Computed values

According to r2SCAN+U, orthorhombic BaCuO2 (barium cuprate) (#63) has a highest magnetic moment on any atom of 0.55 μB, a magnetization of 0.00 T and an E(lowest non-FM order) − E(FM) of -164 meV per magnetic atom.